Compound & Symmetry & Case & Method & Remark & Result \\
\hline
trigonal Sr$_{2}$CaO$_{3}$ & #164 & point defect V$_\text{Ca}$ & r²SCAN with HSE06 band edges & - & charge-state transition level (2−/1−) referenced to the VBM 1.43 eV; charge-state transition level (2−/1−) under the CBM 3.44 eV \\
orthorhombic CsHoCdTe$_{3}$ & #63 & point defect V$_\text{Te}$, 8f lattice site located at 0, 0.38, 0.54 & DD-RSH-CAM & further charges may be stable; 4f levels left out & charge-state transition level (0/2+) referenced to the VBM 0.92 eV; charge-state transition level (0/2+) under the CBM 1.63 eV \\
tetragonal MgAs$_{2}$ & #98 & point defect Ge$_\text{As}$ & DD-RSH-CAM & - & charge-state transition level (0/1+) referenced to the VBM 0.58 eV; charge-state transition level (0/1+) under the CBM 1.01 eV; charge-state transition level (1−/0) referenced to the VBM 0.68 eV; charge-state transition level (1−/0) under the CBM 0.90 eV \\
cubic Au$_{3}$NbTe$_{4}$ & #215 & point defect Nb$_\text{i}$ & r²SCAN+rVV10 with HSE06 band edges & - & charge-state transition level (1+/2+) referenced to the VBM 0.18 eV; charge-state transition level (1+/2+) under the CBM 1.39 eV; charge-state transition level (0/1+) referenced to the VBM 0.94 eV; charge-state transition level (0/1+) under the CBM 0.64 eV; charge-state transition level (1−/0) referenced to the VBM 1.11 eV; charge-state transition level (1−/0) under the CBM 0.46 eV \\
orthorhombic Ba$_{2}$SrO$_{3}$ & #71 & point defect Sr$_\text{Ba}$ & r²SCAN with HSE06 band edges & - & charge-state transition level (0/1+) referenced to the VBM 0.11 eV; charge-state transition level (0/1+) under the CBM 3.43 eV \\
orthorhombic MgCoBO$_{4}$ & #62 & point defect F$_\text{O}$, on the 8d position, fractional coordinates 0.15, 0.54, 0.28 & r²SCAN with HSE06 band edges & - & charge-state transition level (0/1+) referenced to the VBM 2.90 eV; charge-state transition level (0/1+) under the CBM 1.50 eV \\
monoclinic tin(II) hydrogen phosphate & #14 & point defect C$_\text{O}$, Wyck. 4e, frac. coords [0.49, 0.08, 0.77] & r²SCAN+rVV10 with HSE06 band edges & further charges may be stable & charge-state transition level (1+/2+) referenced to the VBM 0.45 eV; charge-state transition level (1+/2+) under the CBM 4.01 eV; charge-state transition level (0/1+) referenced to the VBM 0.56 eV; charge-state transition level (0/1+) under the CBM 3.89 eV; charge-state transition level (1−/0) referenced to the VBM 1.81 eV; charge-state transition level (1−/0) under the CBM 2.64 eV \\
monoclinic Cu$_{2}$CdGeSe$_{2}$S$_{2}$ & #5 & point defect Sm$_\text{Cd}$ & r²SCAN with HSE06 band edges & 4f levels left out & charge-state transition level (0/1+) referenced to the VBM 1.19 eV; charge-state transition level (0/1+) under the CBM 0.01 eV \\
MgZnO2 & Pmc21 & N on O's site, site 2a at 0 0.16 0.62 & HSE06 hybrid DFT & - & charge-state transition level (0/2+) referenced to the VBM 0.89 eV; charge-state transition level (0/2+) under the CBM 2.97 eV; charge-state transition level (1−/0) referenced to the VBM 2.34 eV; charge-state transition level (1−/0) under the CBM 1.52 eV \\
tetragonal Ca$_{2}$SiB$_{2}$O$_{7}$ & #113 & point defect F$_\text{O}$, Wyck. 4e, frac. coords [0.36, 0.86, 0.75] & r²SCAN with HSE06 band edges & - & charge-state transition level (1−/1+) referenced to the VBM 6.07 eV; charge-state transition level (1−/1+) under the CBM 1.65 eV \\
trigonal ordered MgTe$_{0.5}$Se$_{0.5}$ & #156 & point defect F$_\text{Se}$ & r²SCAN+rVV10 with HSE06 band edges & - & charge-state transition level (0/1+) referenced to the VBM 2.23 eV; charge-state transition level (0/1+) under the CBM 0.44 eV; charge-state transition level (1−/0) referenced to the VBM 2.24 eV; charge-state transition level (1−/0) under the CBM 0.43 eV \\
LiTlHPO3 & C2 & Li vacancy & r²SCAN+rVV10 with HSE06 band edges & further charges may be stable & charge-state transition level (1−/0) referenced to the VBM 1.43 eV; charge-state transition level (1−/0) under the CBM 3.71 eV; charge-state transition level (2−/1−) referenced to the VBM 4.89 eV; charge-state transition level (2−/1−) under the CBM 0.24 eV \\